According to DFT-PBEsol, a neutral lead antisite on the tin site (PbSn) in BaPbSn$_{2}$O$_{6}$ in Amm2 (30-atom cell, chemical potentials of the pure elements) has an E$_{form}$ of 2.85 eV. At the PET-OMAD-S (machine-learned potential) level, a neutral silicon vacancy (VSi) (next to 4 Hf, 2 Pt and 4 Si) in HfPtSi$_{2}$ in Pmc2$_{1}$ (32-atom cell, chemical potentials of the pure elements) shows an E$_{form}$ of 2.39 eV. At the SevenNet-l3i5 (machine-learned potential) level, a neutral oxygen vacancy (VO) (next to 6 Mg) in MgCdZnO$_{3}$ in P$\bar{3}$m1 (48-atom cell, chemical potentials of the pure elements) shows an E$_{form}$ of 5.51 eV. At the PET-OMAD-S (machine-learned potential) level, a neutral titanium vacancy (VTi) in HfTiSe$_{4}$ in P$\bar{3}$m1 (24-atom cell, chemical potentials of the pure elements) (remark: doubtful: it includes the strain energy of another functional's geometry) shows an E$_{form}$ of 6.04 eV. At the DFT-PBE level, a neutral niobium antisite on the tantalum site (NbTa) in TaNbAl$_{6}$ in P4/mmm (32-atom cell, chemical potentials of the pure elements) shows an E$_{form}$ of -0.44 eV. According to SevenNet-l3i5 (machine-learned potential), a neutral hafnium vacancy (VHf) (site 1 of 2) in Hf$_{3}$TiC$_{4}$ in R$\bar{3}$m (32-atom cell, chemical potentials of the pure elements) has an E$_{form}$ of 8.29 eV. At the SevenNet-l3i5 (machine-learned potential) level, a neutral fluorine interstitial (F$_\text{i}$) in KAlF$_{4}$ (potassium tetrafluoroaluminate) in P4/mbm (24-atom cell, chemical potentials of the pure elements) shows an E$_{form}$ of 0.96 eV. According to spline MEAM (force field), a neutral silicon interstitial (Si$_\text{i}$) in Si (silicon) (54-atom cell, chemical potentials of the pure elements) has an E$_{form}$ of 3.14 eV. According to MACE-MPA-0 (machine-learned potential), a neutral In interstitial in L12 Mg3In in Pm-3m (32-atom cell, In-rich) has an E$_{form}$ of 1.87 eV. According to PET-OMat-S+D3(BJ) (machine-learned potential), a neutral sulfur vacancy (VS) in WSSe in P$\bar{3}$m1 (24-atom cell, chemical potentials of the pure elements) has an E$_{form}$ of 3.84 eV. At the LAK level, a neutral aluminum antisite on the yttrium site (AlY) (site 1 of 2) in Y$_{2}$ScAlN$_{4}$ in P2/m (32-atom cell, chemical potentials of the pure elements) (remark: doubtful: it includes the strain energy of another functional's geometry) shows an E$_{form}$ of 1.64 eV. At the MACE-MPA-0+D3(BJ) (machine-learned potential) level, a neutral boron vacancy (VB) in KBBF (KBe$_{2}$BO$_{3}$F$_{2}$) (36-atom cell, chemical potentials of the pure elements) shows an E$_{form}$ of 10.78 eV. At the DFT-PBEsol level, neutral lithium at an interstitial site (Li$_\text{i}$) in Sn$_{5}$GeSi$_{4}$ in Cm (30-atom cell, chemical potentials of the pure elements) shows an E$_{form}$ of -0.14 eV. According to DFT-PBE, a neutral oxygen vacancy (VO) (next to 2 Al and 1 Ga) in InGa$_{2}$AlO$_{6}$ in Cm (30-atom cell, chemical potentials of the pure elements) has an E$_{form}$ of 4.47 eV. At the PET-OMat-S (machine-learned potential) level, a neutral O vacancy in CdO in Fm-3m (32-atom cell, Cd-rich) shows an E$_{form}$ of 0.76 eV. At the DFT (r2SCAN) level, a neutral Pb vacancy in a sheet of PbO (36-atom cell, O-rich) (remark: doubtful: it includes the strain energy of another functional's geometry) shows an E$_{form}$ of 2.21 eV. At the DFT (LDA) level, a neutral phosphorus vacancy (VP) (next to 3 Al and 1 Ga) in GaAl$_{4}$P$_{5}$ in Imm2 (30-atom cell, chemical potentials of the pure elements) (remark: doubtful: it includes the strain energy of another functional's geometry) shows an E$_{form}$ of 4.30 eV. According to DFT (r2SCAN), a neutral selenium antisite on the lead site (SePb) in rock-salt lead selenide in Fm$\bar{3}$m (32-atom simulation cell, Pb-rich chemical potentials) has an E$_{form}$ of 4.57 eV. At the rev-vdW-DF2 level, a neutral F interstitial in graphite (C) in P63/mmc (48-atom cell, from the pure elements) shows an E$_{form}$ of 0.49 eV. According to DFT (r2SCAN), a neutral phosphorus vacancy (VP) in B$_{4}$PN$_{3}$ in P$\bar{4}$3m (64-atom cell, chemical potentials of the pure elements) (remark: doubtful: it includes the strain energy of another functional's geometry) has an E$_{form}$ of 3.96 eV. According to DFT-PBE, a neutral Ge vacancy (site 3 of 7) in Ge7Si3 in R3m (30-atom cell, Ge-rich) (remark: doubtful: it includes the strain energy of another functional's geometry) has an E$_{form}$ of 1.88 eV. At the DFT (r2SCAN) level, a neutral tantalum antisite on the hafnium site (TaHf) in HfTaNbC$_{3}$ in I4mm (30-atom cell, chemical potentials of the pure elements) shows an E$_{form}$ of 0.69 eV. According to DFT-PBE, a neutral silicon antisite on the germanium site (SiGe) in SiGe in Pmma (32-atom simulation cell, Ge-rich chemical potentials) has an E$_{form}$ of -0.05 eV. According to DFT-PBE, a neutral oxygen vacancy (Vac$_\text{O}$) (4-fold site) in Cs$_{3}$ScV$_{2}$O$_{8}$ in P$\bar{3}$m1 (28-atom cell, chemical potentials of the pure elements) has an E$_{form}$ of 5.17 eV. According to DFT-PBEsol, a neutral silicon vacancy (VSi) (site 12 of 15) in GeSi$_{15}$ in Cm (48-atom simulation cell, Si-rich chemical potentials) (remark: doubtful) has an E$_{form}$ of 2.66 eV. According to SevenNet-0+D3(BJ) (machine-learned potential), a neutral zinc vacancy (VZn) in Mg$_{4}$ZnO$_{5}$ in R$\bar{3}$m (40-atom cell, chemical potentials of the pure elements) has an E$_{form}$ of 4.75 eV. According to DFT (r2SCAN), a neutral nitrogen vacancy (VN) in HfZrN$_{2}$ in R$\bar{3}$m (28-atom cell, chemical potentials of the pure elements) has an E$_{form}$ of 3.72 eV. According to DFT-PBE, a neutral In-on-Sc antisite (site 1 of 2) in Sc2In3Al3N8 in Cmm2 (32-atom cell, from the pure elements) has an E$_{form}$ of 3.35 eV. At the DFT (r2SCAN) level, a neutral phosphorus interstitial (P$_\text{i}$) in NaCdP in P6$_{3}$mc (24-atom cell, chemical potentials of the pure elements) shows an E$_{form}$ of 1.11 eV. According to DFT-PBEsol, a neutral silicon antisite on the nitrogen site (SiN) (next to 3 Si and 1 Zn) in ZnSiN$_{2}$ (zinc silicon nitride) in R3m (28-atom cell, chemical potentials of the pure elements) has an E$_{form}$ of 4.36 eV. At the RPBE level, a neutral silicon vacancy (VSi) (next to 4 C) in GeSi$_{3}$C$_{3}$Sn in P3m1 (32-atom cell, chemical potentials of the pure elements) (remark: doubtful: it includes the strain energy of another functional's geometry) shows an E$_{form}$ of 3.67 eV. At the PET-OMat-S (machine-learned potential) level, a neutral silicon antisite on the cobalt site (SiCo) (next to 6 Co, 3 Ge and 4 Si) in Co$_{2}$GeSi in P2$_{1}$ (32-atom cell, chemical potentials of the pure elements) shows an E$_{form}$ of 2.97 eV.